Simulation summary

At the r²SCAN level, TaNb2W [P2/m] shows an elastic constant (C11) of 256 GPa, an elastic constant (C12) of 186 GPa, an elastic constant (C13) of 190 GPa, an elastic constant (C22) of 275 GPa, an elastic constant (C23) of 176 GPa and an elastic constant (C33) of 285 GPa. According to r²SCAN, SrAg2GeSeS3 [P1] has an elastic constant (C11) of 69.0 GPa, an elastic constant (C12) of 32.4 GPa, an elastic constant (C13) of 38.8 GPa, an elastic constant (C22) of 62.3 GPa, an elastic constant (C23) of 37.1 GPa and an elastic constant (C33) of 78.4 GPa. According to r²SCAN+rVV10, Ba2SnGeN [P2_1/m] has an elastic constant (C44) of 30.4 GPa, an elastic constant (C55) of 18.8 GPa, an elastic constant (C66) of 19.4 GPa, an elastic constant (C15) of 2.3 GPa, an elastic constant (C25) of -1.0 GPa and an elastic constant (C35) of -0.4 GPa. According to r²SCAN+rVV10, C24H20N4O4 [P-1] has an elastic constant (C24) of 5.4 GPa, an elastic constant (C25) of -0.4 GPa, an elastic constant (C26) of 5.2 GPa, an elastic constant (C34) of -1.9 GPa, an elastic constant (C35) of -9.8 GPa and an elastic constant (C36) of 3.6 GPa. At the r²SCAN level, PrCuAl3 [I4mm] shows an elastic constant (C11) of 164 GPa, an elastic constant (C12) of 36.8 GPa, an elastic constant (C13) of 66.1 GPa, an elastic constant (C33) of 138 GPa, an elastic constant (C44) of 70.8 GPa and an elastic constant (C66) of 64.2 GPa. At the r²SCAN+rVV10 level, C6H12CoN8O8 [P-1] shows an elastic constant (C45) of 4.4 GPa, an elastic constant (C46) of 2.8 GPa and an elastic constant (C56) of 0.8 GPa. According to r²SCAN, Ca3CuSi3 [C2/m] has an elastic constant (C46) of 4.2 GPa. At the r²SCAN level, Pd3Cu4Au2 [C2/m] shows an elastic constant (C44) of 67.4 GPa, an elastic constant (C55) of 41.3 GPa, an elastic constant (C66) of 75.5 GPa, an elastic constant (C15) of 29.9 GPa, an elastic constant (C25) of -5.2 GPa and an elastic constant (C35) of -17.5 GPa.